DFT results

crystal & theory & empirical-model Hv [GPa] & aggregate compressional wave velocity V$_{P}$ [km s⁻¹] & speed of sound (shear waves, polycrystal) [km s⁻¹] & θ$_{D}$^el [K] & experiment \\
\hline
cubic gallium antimonide & GGA-PBE & 4.317 & 3.956 & 2.324 & 246.7 & microindentation hardness 469 kgf/mm², longitudinal speed of sound 4.26 km/s (298 K), transverse speed of sound 2.52 km/s, Debye temperature 265 K \\